DFT results

rhombohedral Fe$_{3}$Co$_{2}$Ga$_{3}$ [No. 160]
functional: DFT-r2SCAN
density: 8.48 g/cm³

orthorhombic Mg$_{4}$AuBi [No. 26]
functional: DFT-r2SCAN
density: 6.19 g/cm³

tetragonal Y$_{2}$Pt$_{3}$CuSn$_{4}$ [No. 115]
functional: DFT-r2SCAN
density: 10.1 g/cm³

Ba5Fe3F19 [I4/m]
functional: r2SCAN+U
density: 4.76 g/cm³

rhombohedral Ba$_{2}$CaBiO$_{6}$ [No. 148]
functional: DFT-r2SCAN
density: 6.36 g/cm³

Ba2Pd3Sn4Ge [P-4m2]
functional: DFT-r2SCAN
density: 7.59 g/cm³

tetragonal TiNb$_{2}$Zn [No. 123]
functional: DFT-r2SCAN
remark: elastically unstable
density: 7.47 g/cm³

tetragonal Mg$_{3}$In$_{12}$Bi [No. 123]
functional: DFT-r2SCAN
density: 6.82 g/cm³

hexagonal K$_{5}$LiAs$_{2}$ [No. 194]
functional: r2SCAN+rVV10
remark: elastically unstable
density: 2.14 g/cm³

tetragonal Sr$_{2}$Au$_{5}$Zn$_{2}$ [No. 123]
functional: DFT-r2SCAN
density: 11 g/cm³

tetragonal Fe$_{4}$CoAl [No. 123]
functional: DFT-r2SCAN
density: 7.21 g/cm³

monoclinic Ca$_{3}$La$_{4}$Co$_{2}$ [No. 12]
functional: DFT-r2SCAN
density: 4.09 g/cm³